- intermetallic Ca6Mg2Ir [Fm-3m]: r2SCAN L* 84, a* value 0.00, color parameter b* 11, CIE 1976 a,b chroma 11
- yttrium indium telluride Y2InTe4 [Fd-3m]: r2SCAN+rVV10 shear elastic modulus 10.1 GPa, Young's modulus (Y) 27.8 GPa, Poisson's ratio 0.38, mass per unit volume 5.28 g/cm³, B 38.1 GPa, universal elastic anisotropy index 0.31
- intermetallic TaPd12Ga3 [P4/mmm]: r2SCAN Fermi-level DOS projected onto Ta 5d orbitals (per eV per Ta atom) 0.36, Fermi-level DOS projected onto Pd 4d orbitals (per eV per Pd atom) 0.53, Fermi-level DOS projected onto Ga 4s orbitals (per eV per Ga atom) 0.14, Fermi-level DOS projected onto Ga 4p orbitals (per eV per Ga atom) 0.17
- TaNiPt14 [P4/mmm]: r2SCAN shortest Ni–Pt bond length 2.73 Å, NN Pt–Pt separation 2.73 Å, shortest Ta–Pt bond length 2.74 Å
- intermetallic Ca4Zn2Ga [R-3m]: r2SCAN absolute value of eQV_zz/h at the gallium nucleus 0.593 MHz, highest Ga NQR frequency 0.297 MHz
- Ag2 In2 S3 Te1 [C2]: r2SCAN+rVV10 formation energy per atom -0.48 eV atom⁻¹
- BaFeN3 [C2/m]: r2SCAN formation energy per atom -0.39 eV atom⁻¹
- MgVCo2 [P4/mmm]: r2SCAN shortest V–Co bond length 2.43 Å, shortest Mg–Co bond length 2.72 Å
- potassium neptunium plutonium chloride KNpPuCl6 [P-31c]: r2SCAN+rVV10 E_hull 93 meV atom⁻¹, cohesive energy of the solid 4.28 eV atom⁻¹, mass per unit volume 4.18 g/cm³, ΔH_f (incl. SOC) -2.285 eV atom⁻¹
- intermetallic TiTaWRu [P4mm]: r2SCAN K_0 239 GPa
- intermetallic Er6Ni2Ga [Immm]: r2SCAN interband ε_2 at 0.5 eV 61, interband ε_2 at 0.75 eV 44, interband ε_2 at 1 eV 40, interband ε_2 at 1.25 eV 31, interband ε_2 at 1.5 eV 28, interband ε_2 at 2 eV 20
- intermetallic LaFeAl3 [Pm-3m]: r2SCAN plasma energy 2.07 eV, root-mean-square Fermi velocity 3.69 ×10⁵ m/s, ρ_0 × λ 46.6 ×10⁻¹⁶ Ω m²